Calculated properties

Te-substitutional F in freestanding ML 2H-MoTe$_2$
functional: HSE06 hybrid DFT
remark: a lower bound, as the guest's own compounds aren't counted; not checked against measurements
neutral-state formation energy, Mo-rich, relative to F$_2$ gas for F: -1.40 eV
neutral-state formation energy, Te-rich, relative to F$_2$ gas for F: -0.90 eV

lone Sn adatom on free-standing phosphorene-like (puckered) monolayer SnS
functional: r2SCAN+rVV10
remark: not checked against measurements
neutral formation energy referenced to α-Sn: 1.64 eV
energy of formation when neutral, tin-rich environment: 1.64 eV
energy of formation when neutral, sulfur-rich environment: 2.41 eV

O_Se in free-standing monolayer 2H-WSe$_2$ under 2% biaxial compressive strain
functional: HSE06 hybrid DFT
remark: not checked against measurements
E$_f$(q = 0), O$_2$ gas and solid Se references: -1.71 eV

Ni_Hf in free-standing monolayer 1T-HfS$_2$
functional: HSE06 hybrid DFT
remark: a hybrid suits the metal reservoir poorly; not checked against measurements
formation energy when neutral (from fcc Ni and hcp Hf): 5.76 eV

P on S's site in free-standing monolayer 2H-WS2
functional: r2SCAN+rVV10
remark: a lower bound, as the guest's own compounds aren't counted; not checked against measurements
formation energy in the neutral charge state in the W-rich limit, with P referenced to black P: 0.88 eV
formation energy in the neutral charge state in the S-rich limit, with P referenced to black P: 2.15 eV

substitutional In at the B site with an adjacent H adatom in a freestanding h-BN monolayer
functional: r2SCAN+rVV10
remark: depends on the cell's size; a lower bound, as the guest's own compounds aren't counted; not checked against measurements
formation energy when neutral (B-rich, with In from solid In and H from H2 gas): 5.34 eV
formation energy when neutral (N-rich, with In from solid In and H from H2 gas): 2.65 eV

Se-site As in free-standing InSe single layer
functional: r2SCAN+rVV10
remark: not checked against measurements
charge-neutral formation energy, solid As and solid Se references: 1.90 eV

vanadium substitutional V_Pt in free-standing ML 1T-PtSe$_2$
functional: r2SCAN+rVV10
remark: a lower bound, as the guest's own compounds aren't counted; not checked against measurements
E$_f$ (q = 0, Pt-rich, μ_V = μ(bcc V)): -0.69 eV
E$_f$ (q = 0, Se-rich, μ_V = μ(bcc V)): -1.76 eV